SrCa3O4 (space group Pm-3m) was studied in r²SCAN, where its κL along the highest-κ direction at 300 K (r2SCAN, BTE) equals 11.02 W/(m·K).
Within r²SCAN, AlSiO3 (space group P-31m) is found to have a κL along the highest-κ direction at 300 K (r2SCAN, BTE) of 68.68 W/(m·K) and a r2SCAN gain in phonon thermal conductivity at 300 K with all elements monoisotopic of 0.57 %.
Within r²SCAN, PbZrO4 (space group P2/c) (temperature: 300, grain: 20) is found to have a κL along the highest-κ direction at 300 K (r2SCAN, BTE) of 10.34 W/(m·K), an average lattice thermal conductivity κL at 300 K without isotope scattering (Boltzmann transport equation, r2SCAN) of 9.01 W/(m·K), a four-phonon scattering fraction for heat-carrying modes at 300 K from the Boltzmann transport equation with r2SCAN of 3.4 %, a cutoff MFP giving half of the total lattice thermal conductivity at 300 K by the BTE with the r2SCAN meta-GGA of 49.2 nm, a κL along a at 300 K (BTE, r2SCAN) of 9.69 W/(m·K) and a lattice thermal conductivity along the b axis at 300 K (BTE, r2SCAN) of 6.97 W/(m·K).
Within r2SCAN+rVV10, CdI2-type germanium disulfide is found to have a κL along the highest-κ direction at 300 K (r2SCAN, BTE) of 12.12 W/(m·K).
Within r²SCAN, Ga3SiCN3 (space group Pm) is found to have a κL along the highest-κ direction at 300 K (r2SCAN, BTE) of 152.75 W/(m·K) and a r2SCAN gain in phonon thermal conductivity at 300 K with all elements monoisotopic of 7.2 %.
Within r²SCAN, Na3VO4 (sodium orthovanadate) (space group I-42m) is found to have a κL along the highest-κ direction at 300 K (r2SCAN, BTE) of 5.25 W/(m·K).
zinc-blende beryllium polonide (space group F-43m) was studied in r²SCAN, where its κL along the highest-κ direction at 300 K (r2SCAN, BTE) equals 49.22 W/(m·K).
Mg2ZnS3 (space group Cc) was studied in r²SCAN, where its κL along the highest-κ direction at 300 K (r2SCAN, BTE) equals 13.96 W/(m·K).